Simulation summary

With MACE-MPA-0 (machine-learned potential), we obtain for CoCuS2 [R-3m, No. 166] (remark: without LO-TO splitting) a highest phonon wavenumber at q = 0 (without LO–TO splitting) of 355 cm^-1.
Calculations on Hf3Zr9Mo3C13F2 [P1] (close pair) with PET-MAD-S 1.6 (machine-learned potential) (remark: doubtful: the cell, or its vacuum, may be too small for this result) yield a pair association energy (negative favors association) of 1.658 eV.
Calculations on Nb5Ta7Li4O32 [P1, No. 1] with AM05 (remark: doubtful: it includes the strain energy of another functional's geometry) yield an energy relative to the composition-weighted average of LiNb3O8 and LiTa3O8 in their P21/c forms of -0.425 meV atom⁻¹.
With DFT-r2SCAN, we obtain for lithium at the gallium position in GaHf5 [Cmmm, No. 65] (1-in-6 replacement) a mean density of states in a window of roughly ±0.4 eV centred on E_F of 0.953 states/eV per atom.
Calculations on Ir5Ti4Sc [P4/mmm, No. 123] with DFT-PBEsol yield a bulk modulus B of 228 GPa.
Calculations on the (100) surface of Cd4HgSSe4 [Imm2] (4.3 Å film) with DFT-HSE06 yield a CBM depth below vacuum of 3.77 eV.
With rev-vdW-DF2, we obtain for CrTe3Se8 [P-3m1, No. 164] a magnetization M of 0.17 Bohr magnetons per atom.
With DFT-PBEsol, we obtain for a (0001) film of Co3Zn2Ge2 (about 13 Å thick (on the ordered crystal's own axes), with Cd for the outermost Zn) a ⟨d_NN⟩ of 2.416 angstrom, a z_max − z_min of the atomic positions of 12.12 angstrom and a distance from a substituted site to the nearest host atom in the film of 2.705 angstrom.
With PET-OMAD-S (machine-learned potential), we obtain for cadmium at the molybdenum position (10-fold site) in Al4Mo [Cm, No. 8] (1-in-6 replacement) a substitution energy of 2.29 eV.
Calculations on a neutral indium interstitial in InMg7 [C2/m, No. 12] (cell size N_atoms = 32) with DFT-r2SCAN yield a maximum displacement of a host atom from its unrelaxed position of 1.079 angstrom.
With DFT-r2SCAN, we obtain for AgPdO2(001) surface [P2/m, No. 10] (19.6 Å thick film) a workfunction of 5.53 eV.
With r2SCAN+D3(BJ), we obtain for Ba6PN2(010) surface [C2/m, No. 12] (8.2 Å thick film) (remark: doubtful: it includes the strain energy of another functional's geometry) a surface energy σ of 0.33 J m-2.
Calculations on the (010) surface of CdZn4Se4Te [Imm2] (4.1 Å film) with DFT-PBEsol yield an ionization energy of 5.01 eV.
Calculations on Pd4AuIn [C2/m] with DFT-PBEsol yield a mean density of states in a window of roughly ±0.2 eV centred on E_F of 0.483 states/eV per atom, a Hill-averaged shear modulus G_H of 51.60 GPa, a Hill Young's modulus E_H of 141.2 GPa, a Poisson's ratio (Voigt–Reuss–Hill average) of 0.368, a longitudinal sound velocity v_l (polycrystalline) of 4.356 km s⁻¹ and a transverse elastic wave velocity in the polycrystal of 1.989 km s⁻¹.
Calculations on Al substituting for Pt (next to 8 Ag and 4 Pt) in Pt5Ag6 [Cm] (1 in 15) with DFT-r2SCAN yield a mean density of states in a window of roughly ±0.4 eV centred on E_F of 0.460 states/eV per atom.
Calculations on Mo2Zr2C3 [R3m, No. 160] with DFT-PBEsol yield a formation energy per atom of -0.42 eV atom⁻¹.
Calculations on CuAu3(110) surface [Pmmm, No. 47] (6.1 Å thick film) with DFT-r2SCAN yield a ⟨d_NN⟩ of 2.702 angstrom, a film thickness t from the outermost nuclear positions of 4.071 angstrom and a separation of the closest pair of atoms of 2.620 angstrom.
With AM05, we obtain for Cl substituting for P (next to 6 Cr and 3 Nb) in NbCrP [P31m] (1 in 9) a mean density of states in a window of roughly ±0.4 eV centred on E_F of 0.840 states/eV per atom, a total spin magnetic moment of the cell of 0.002 Bohr magnetons and a largest atomic spin magnetic moment of 0.001 Bohr magnetons.
Calculations on neutral iridium on the ruthenium site in Ir3Ru [Pm-3m, No. 221] (32-atom host supercell, Ru-rich regime) with PET-OMat-S (machine-learned potential) yield a ΔE_f of 0.14 eV.
With DFT-HSE06, we obtain for LaFeCoB2 [I-4m2] (remark: doubtful: the average over energy may be far from the value at the Fermi level itself, and can even change the other way) a mean density of states in a window of roughly ±0.4 eV centred on E_F of 0.265 states/eV per atom.
With DFT-r2SCAN, we obtain for WZnCd2O6(010) surface [P2_1/c, No. 14] (11.0 Å thick film) an ionization energy of 6.91 eV.
Calculations on AlIn4P4As(100) surface [I-4m2, No. 119] (4.1 Å thick film) with DFT-PBEsol yield a ⟨d_NN⟩ of 2.446 angstrom, a film thickness t from the outermost nuclear positions of 3.268 angstrom and a separation of the closest pair of atoms of 2.288 angstrom.
With DFT (LDA), we obtain for NbHf2C3(10-10) surface [P-3m1, No. 164] (11.1 Å thick film) a workfunction of 3.99 eV.
Calculations on gold at the silver position in InZnAg2 [I4/mmm, No. 139] (1-in-16 replacement) with DFT-HSE06 yield a mean density of states in a window of roughly ±0.4 eV centred on E_F of 0.242 states/eV per atom.
Calculations on a neutral Cl vacancy (5-fold site) in CsAgCl3 [I4/mmm] (40-atom cell) with DFT-r2SCAN yield a mean density of states in a window of roughly ±0.4 eV centred on E_F of 0.237 states/eV per atom.
Calculations on CoIr4(110) surface [I4/m, No. 87] (12.6 Å thick film) with DFT-r2SCAN yield a mean density of states in a window of roughly ±0.2 eV centred on E_F of 1.027 states/eV per atom, a spin polarisation near the Fermi level of -25.86 % and a largest atomic spin magnetic moment of 1.896 Bohr magnetons.
With r2SCAN+rVV10, we obtain for cadmium at the thallium position in Tl2TeCl2Br4 [C2/m, No. 12] (1-in-8 replacement) a substitution energy of 1.61 eV.
With r2SCAN+rVV10, we obtain for iron at the manganese position in manganese(IV) oxide (MnO2) [Fd-3m, No. 227] (1-in-8 replacement) (remark: not the ground state) a total spin magnetic moment of the cell of 23 Bohr magnetons and a largest atomic spin magnetic moment of 2.692 Bohr magnetons.
With rVV10, we obtain for a two-dimensional crystal of SnZrHfS6 [R3, No. 146] (2-layer slab) an ionization energy of 6.76 eV.
Calculations on In substituting for Fe in FeCo2Ga [Fm-3m] (1 in 8) with PBEsol+DMFT yield a long-time d-shell moment in the paramagnet (maximum over sites) of 2.612 Bohr magnetons and a maximum short-time (τ = 0) d-shell moment of 2.810 Bohr magnetons.
Calculations on NaCsPo(100) surface [P4/nmm, No. 129] (8.0 Å thick film) with HSEsol yield a calculated smallest valence-to-conduction band gap at the same k-point of 1.874 eV.
With Stillinger-Weber (force field), we obtain for Zn4HgSeTe4 [Cm, No. 8] a Hill-averaged shear modulus G_H of 21.82 GPa, a Hill Young's modulus E_H of 58.05 GPa, a Poisson's ratio (Voigt–Reuss–Hill average) of 0.331, a longitudinal sound velocity v_l (polycrystalline) of 3.726 km s⁻¹, a transverse elastic wave velocity in the polycrystal of 1.875 km s⁻¹ and a Debye temperature from elastic constants of 205.8 K.